Computed values

With HISS, we obtain for a strontium–lithium defect pair (Sr_Hf–Li_i) in m-HfO2 (total magnetic moment 1 μB for q = 0 and 0 μB for q = -1, metastable configuration at q = -1) (remark: one charge is never the lowest (negative U); such values missed their lab check) an E(q = 0, R_eq of q = -1) − E(q = 0, R_eq of q = 0) of 1.47 eV, a Huang–Rhys factor in charge state 0, starting from the geometry of charge state -1 of 53, an energy of the effective phonon mode at charge 0, 1D configuration coordinate for the 0/-1 transition of 24 meV, an E(q = -1, R_eq of q = 0) − E(q = -1, R_eq of q = -1) of 1.80 eV, a Huang–Rhys factor in charge state -1, starting from the geometry of charge state 0 of 63 and an energy of the effective phonon mode at charge -1, 1D configuration coordinate for the 0/-1 transition of 25 meV.
Calculations on a manganese-for-hafnium substitution in zircon-type HfSiO4 (charge 0, spin 3/2, about C2v symmetry, nucleus: O with 1 Si at 1.60 Å and 1 Hf at 2.00 Å, 2.81 Å from the atom with the most spin, mean of 2 alike) with DD-PBE0 on HSE06 geometries yield a ¹⁷O isotropic hyperfine coupling constant of -1.59 MHz, an anisotropic ¹⁷O hyperfine coupling constant b (A∥ = a + 2b) of -1.16 MHz, a nuclear quadrupole coupling constant of ¹⁷O of -3.54 MHz and a spin density integrated over the atom's Voronoi cell of 0.012 electrons.
With DFT-LDA, we obtain for monoclinic (P21/c) ZrO2 with Mg on 3.12% of the cation sites, compensating vacancies on 1.56% of the O sites and uncompensated vacancies on 1.56% of the O sites (stress-free, one quasi-random Zr31MgO62 cell) (remark: not checked against measurements) a smallest of the three pseudocubic lattice parameters of 5.089 Å, an intermediate pseudocubic lattice constant of 5.168 Å and a long-axis lattice parameter of the pseudocubic cell of 5.238 Å.
With PBEsol on HSE06 geometries, we obtain for S on O's site next to interstitial O in alpha-quartz SiO2 (P3221) (charge +1, spin 1/2, about C1 symmetry, nucleus: Si with 4 O at 1.58 to 1.69 Å, 2.82 Å from the atom with the most spin) (remark: the isotropic part lacks core polarization) a ²⁹Si Fermi contact term of 3.83 MHz and an axial component b of the ²⁹Si hyperfine tensor (A∥ = a + 2b) of -0.95 MHz.
With r2SCAN+rVV10, we obtain for the etch step (*Cl)(*O)(*OH)2AlCl2 → the surface without it + AlCl3(g) (AlCl3 leaving; once the site has reacted with 3 HCl) on bare a-Al2O3 (at the Al that starts bonded to O at 1.87, O at 1.94, O at 1.99, Cl at 2.25, Cl at 2.35 and Cl at 2.43 Å, whose 1.94 Å bond breaks, whose 1.87 Å bond breaks, whose 1.99 Å bond breaks, 1.11 nm² cell) (remark: not checked against measurements; it's only for a move to another site; one patch of a glass that a learned potential made) a reaction energy, products adsorbed (before desorption) of 0.22 eV.
With rev-vdW-DF2, we obtain for the CH2C(O)CHC(CH)O/Rh(100) adsorption system (remark: this method missed its lab check) a formation energy taking CH4(g), H2O(g) and H2(g) as reference states of 4.66 eV.
With optB88-vdW//rev-vdW-DF2, we obtain for loss of one CH3CH(CH3)O ligand from adsorbed Ti(CH3CH(CH3)O)4 to give adsorbed Ti(CH3CH(CH3)O)3 and adsorbed CH3CH(CH3)O on Si-terminated TiSi2(111) in the C54 structure, carrying 4.4 I per nm² (1.82 nm² surface supercell) (remark: the same calculation in rev-vdW-DF2 missed its lab check on clean surfaces' barriers; the surface itself rearranges; the layer rearranges into a higher form than its reference, and a lower one may exist; only an estimate, as no saddle converged; it binds differently on the clean surface) a transition-state destabilisation relative to the clean surface, both energies referenced to the gas (positive = less stable) of 0.34 eV.
With r²SCAN, we obtain for a carbon–gallium defect pair (C_Si–Ga_Si) in 4H-SiC (4H, q = -1, Cs symmetry) an interatomic distance d_C–C from the defect C, averaged over 3 adjacent C atoms of 1.666 Å and a total spin magnetic moment of 0 Bohr magnetons.
Calculations on an In atom (neighbours O at 2.10, 2.13, 2.16, 2.16, 2.22 and 2.54 Å; nearest metal In at 3.13 Å; 2.95 Å from the defect) at interstitial H (charge +1; as a hydroxyl; nearest metals In at 2.6 Å, Zn at 2.6 Å, In at 2.7 Å, In at 2.7 Å and In at 3.0 Å) in amorphous oxide of In and Zn in the atomic ratio 2:1 with LAK on r2SCAN geometries (remark: such values missed their lab check, which had only other elements; a learned potential made the glass; includes a lasting rearrangement of the glass) yield an indium-115 quadrupolar coupling C_Q of 251 MHz and a quadrupolar asymmetry parameter η_Q of 0.08.
Calculations on a Zn atom (bonded to 5 O; to 4 O without the defect; 3.85 Å from the defect) at interstitial H (charge -1; as a hydroxyl; nearest metals Ga at 2.4 Å, Ga at 2.6 Å, Zn at 2.7 Å, Ga at 2.8 Å and Ga at 2.8 Å) in amorphous oxide of Ga and Zn in the atomic ratio 1:1 with r²SCAN (remark: such values missed their lab check; a learned potential made the glass; metals trap two of the electrons) yield a ⁶⁷Zn quadrupolar coupling constant C_Q of 28.3 MHz and a quadrupolar asymmetry parameter η_Q of 0.45.
Calculations on an O atom (bonded to 2 In and 1 Zn; 1.93 Å from the defect) at an O vacancy holding two H (charge +2; as one H on metal and a hydroxyl; the missing O was bonded to 2 In and 1 Ga; nearest metals Ga at 1.7 Å, In at 2.3 Å, In at 2.9 Å, In at 3.3 Å and Zn at 3.4 Å) in a-In–Ga–Zn–O with cation ratio In:Ga:Zn = 3:1:1 with r²SCAN (remark: such values missed their lab check; a learned potential made the glass; includes a lasting rearrangement of the glass) yield a ¹⁷O quadrupole coupling C_Q (eQV_zz/h) of -4.91 MHz and a quadrupolar asymmetry parameter η_Q of 0.82.
Calculations on one impact of a neutral 50 eV Ar atom on (100) face of TiN with no adsorbed species (along the surface normal, projectile path 0.63 Å from N at the top and 1.49 Å from Ti 0.2 Å down from the top, 0 K slab, depths from the highest atom of the host, negative above it) with r2SCAN molecular dynamics (remark: one trajectory, not a mean) yield a ΔPE at 24.6 fs of 22.59 eV, a ΔPE at 31.9 fs of 21.97 eV, a ΔPE at 93 fs of 34.14 eV, a ΔPE at 149.4 fs of 26.64 eV, a ΔPE at 174.8 fs of 20.12 eV and a ΔPE at 204.8 fs of 15.56 eV.
With HSE, we obtain for F on O's site in amorphous In-Ga-Zn oxide (In:Ga:Zn = 1:3:2) (remark: a learned potential made the glass; not checked against measurements; the sites that gave a value needn't be typical) a std. dev. of ΔE_r among sites (O vacancy filling, reactant ½F2, charge state 0 to +1, Fermi level at the CB minimum) of 0.35 eV.
With HSE06 on r2SCAN geometries, we obtain for an O atom (bonded to 2 In and 1 Ga at 1.85 to 2.12 Å) in amorphous oxide of In and Ga in the atomic ratio 2:1 (quenched structure 4, no defects) (remark: such values missed their lab check; a learned potential made the glass) a ¹⁷O quadrupole coupling C_Q (eQV_zz/h) of 5.87 MHz.
Calculations on the reaction Hf(tfac)3* + F* + Htfac(g) → Hf(tfac)4* + HF(g) (tfac = trifluoroacetylacetonate) at a top Hf atom (originally bonded to 6 F; already out on the surface, 6.3 Å from its lattice site) on HfO2(-111) (monoclinic, fluorinated surface, 18.3 F/nm²) (rebuilt surface geometry, in-plane cell area 1.31 nm²) with HSE06-D3(BJ)//r2SCAN+rVV10 (remark: not checked against measurements; a state may be metastable; crowded by its periodic images; includes a rearrangement of the surface; the surface has many rebuilt forms, and lower ones may exist; the surface is metastable, as it has a lower form) yield a ΔE_uptake of the ligand of -0.02 eV.
Calculations on HCOOH* → CHOH* + O* on acac-precovered Ir(111) (1.9 acac/nm²) (1.61 nm² cell, acac: acetylacetonate) with harmonic transition-state theory on optB88-vdW//rev-vdW-DF2 (remark: the same calculation in rev-vdW-DF2 missed its lab check on clean surfaces' barriers; any barrier to entering the layer is left out) yield a common logarithm of the reaction probability per surface collision from the gas phase at 300 °C, layer blocking not included of -6.2.